Calculated properties

| Compound | System | Theory | Remark | Transition-state energy referenced to the vapor-phase reactant [eV] | ΔΔE_TS (covered − clean, each vs. gas phase) [eV] |
|---|---|---|---|---|---|
| cleavage of Si2H6* into SiH3SiH2* + H* on a NiSi2(111) slab terminated by Si and pre-covered by 5.2 CH2CHCH2 per nm² | supercell area of 1.15 nm² | r2SCAN+rVV10//rev-vdW-DF2 | the same calculation in rev-vdW-DF2 missed its lab check on clean surfaces' barriers; the layer has a lower arrangement that the search missed; the surface itself rearranges; counts from the reactant's rearranged layer; the search may have missed a lower arrangement of the layer | 1.11 | 0.89 |